Calculated properties

[transition-state theory on rev-vdW-DF2//r2SCAN+rVV10 (no better than guessing on published processes)] bare W(110) vs. a-SiO2 (4.1 OH/nm²), initial uptake of methoxo(methyl)bis(methylcyclopentadienyl)hafnium after the inhibitor 3-hexyne (100 Pa; a layer with a one-molecule gap in each cell wherever it stays), precursor at 10 Pa (remark: this method missed its lab check on sticking probabilities; first steps on ideal surfaces, not a film's selectivity; one patch of a glass that a learned potential made; the reference surface relaxed to a lower form; the slab has a lower form; this approach missed its lab check on selectivity; uptake on W(110) is rough): log10[uptake rate on W(110) / uptake rate on SiO2] at 150 °C = -10.0, log10[uptake rate on W(110) / uptake rate on SiO2] at 250 °C = -8.8, log10[uptake rate on W(110) / uptake rate on SiO2] at 350 °C = -7.5